Compound, System, Method, Remark, Result
antipolar orthorhombic (Pbca) HfO2 doped with 9.38 cat.% Si, "stress-free, one quasi-random Hf29Si3O64 cell", LDA, not checked against measurements; the polar phase is strongly distorted, total energy difference with respect to the polar Pca2_1 polymorph 32.8 meV per formula unit
Mo(CH3C(O)CHC(CH2)O) fragment adsorbed on the (111) surface of molybdenum, -, r2SCAN+rVV10//rev-vdW-DF2, the same calculation in rev-vdW-DF2 missed its lab check, "E_form using solid Mo and CH4, H2O and H2 gases as references 2.89 eV"
the reaction Cu(acac)2* → Cu(acac)* + acac* on Al-terminated θ-CuAl2(001) precovered with 21.9 Cu per nm², "1.83 nm² cell, acac: acetylacetonate", rev-vdW-DF2, "this method missed its lab check on clean surfaces' barriers; the barrier may be far too high, as the path may not begin at the reactant's lowest pose; the surface itself rearranges; counts from the reactant's rearranged layer; the layer is metastable; the clean surface's value is doubtful; it binds differently on the clean surface", difference in gas-referenced transition-state energy between the covered and clean surfaces (covered − clean) 1.11 eV
CH3CH2OH(a) → CH2CH2OH(a) + H(a) on the Rh(111) facet, -, harmonic transition-state theory on RPBE//rev-vdW-DF2, -, "log10 k_fwd (s⁻¹) at 200 °C 3.6; log10 k_fwd (s⁻¹) at 300 °C 5.1; log10 k_fwd (s⁻¹) at 400 °C 6.1; log₁₀(k_−1/s⁻¹), reverse step, per site with θ = 1 for each reacting adsorbate, T = 300 °C 7.7; log10 of the reactive sticking coefficient at 300 °C -12.1"